First-principles data

[DFT-r2SCAN] CoFe, slab cut parallel to the (110) plane, ca. 10 Å thick, outermost cobalt exchanged for titanium (remark: doubtful): DOS near EF (about ±0.2 eV) = 0.617 states/eV per atom, spin polarization near the Fermi level = -26.46 %, largest atomic spin magnetic moment = 2.953 Bohr magnetons
[DFT-PBEsol] ZnCd₃Te₂Se₂ [Cmm2]: formation enthalpy = -0.47 eV per atom
[DFT-PBE] ZnLiN, slab cut parallel to the (110) plane, ca. 10 Å thick: calculated minimum direct band gap = 0.537 eV
[vdW-DF-C09] ordered Hf₀.₅Ti₀.₅Si [P2₁/m], neutral Ti vacancy, 32-atom supercell, referenced to the pure elements (remark: doubtful: it includes the strain energy of another functional's geometry): formation enthalpy = 3.50 eV
[DFT-PBE] Cs₂O [R-3m], (11-20)-oriented surface, t_film = 4.3 Å: electron affinity (EA) = 1.35 eV; vs measured: Cs2O (R-3m): electron affinity 0.6 eV (approximate)
[DFT-r2SCAN] WC-type NbN [P-6m2], neutral Nb vacancy, 54-atom cell: DOS near EF (about ±0.4 eV) = 0.155 states/eV per atom
[DFT-PBEsol] ordered Ga₀.₅Al₀.₅As [P3m1], neutral Al vacancy (site 1 of 4), 48-site supercell (remark: doubtful): total spin magnetic moment of the cell = 0.913 Bohr magnetons
[PBE0+D3(BJ)-ATM] Ti₂CaSrO₆ [I-42m], neutral Ca vacancy, 40-site supercell: calculated gap between the highest occupied and lowest unoccupied levels = 0.000 eV, largest atomic spin magnetic moment = 0.123 Bohr magnetons
[DFT-PBEsol] WRuO4 [P-421m] (remark: without LO-TO splitting): highest-frequency Γ mode without LO–TO splitting = 839 cm^-1
[DFT-PBEsol] Ta6O [C2/m], neutral O vacancy, 28-atom cell, Ta-rich: formation enthalpy = 0.46 eV
[DFT (LDA)] SnGe₂SeTe₂ [P3m1]: unit-cell edge length a = 4.129 Å, lattice parameter c = 10.43 Å
[DFT-PBEsol] Al₃CuIr₂Ru₂ [I-4m2], Ge replacing Al (site 2 of 2), dopant: Ge, 8.33% (remark: doubtful): DOS near EF (about ±0.4 eV) = 0.700 states/eV per atom
[revPBE+D3(BJ)] Cd₂AsCl [P3m1], (11-20)-oriented surface, t_film = 8.9 Å: ionization potential = 5.02 eV
[DFT-PBEsol] PdCo₃ [Imm2], (100)-oriented surface, t_film = 3.9 Å: calculated band gap = 0.00 eV
[DFT-PBE] Bi₂SnZn [R3m], (11-20)-oriented surface, t_film = 9.4 Å (remark: doubtful): work function = 4.16 eV
[vdW-DF-C09] HfZr4N5 [I4/m], (001) surface, 6.8 Å film (remark: doubtful: it includes the strain energy of another functional's geometry): E_surf = 1.96 J/m2
[DFT-PBE] MoP [P-6m2] (remark: doubtful: it includes the strain energy of another functional's geometry): formation enthalpy = -0.68 eV per atom
[DFT-r2SCAN] ReAgO₄ [I4₁/a], (001)-oriented surface, t_film = 8.5 Å: mean nearest-neighbor separation = 1.874 Å, distance between the top and bottom atomic planes of the slab = 7.827 Å, separation of the closest pair of atoms = 1.733 Å
[r2SCAN+SOC] tetragonal WB, (110)-oriented surface, t_film = 6.6 Å: work function = 4.62 eV
[DFT-PBE] AlPdLi₂ [F-43m], neutral Li vacancy (next to 4 Al and 4 Li), 64-atom supercell, referenced to the pure elements (remark: doubtful: it includes the strain energy of another functional's geometry): formation enthalpy = 0.64 eV
[DFT-PBE] Rh₃Hf₃SiGe₂ [P-6] (remark: doubtful: the cell and its end members may not have kept one structure): alloy formation enthalpy from the P-62m parent compounds HfRhGe and HfRhSi = -0.938 meV atom⁻¹
[revTPSS] Li2CdGeO4 [C2221] (remark: doubtful): direction-averaged hole mass mh (harmonic mean) = 2.829 m₀
[DFT-PBEsol] In2Ga2PAs2Sb [Pm]: mean separation ⟨d⟩ between gallium and its 4 closest neighbors = 2.506 Å, mean separation ⟨d⟩ between indium and its 4 closest neighbors = 2.642 Å
[DFT-PBEsol] L11 CuNi [R-3m], neutral H interstitial defect, 32-site supercell (remark: doubtful: two programs disagree under PBEsol): total spin magnetic moment of the cell = 0.069 Bohr magnetons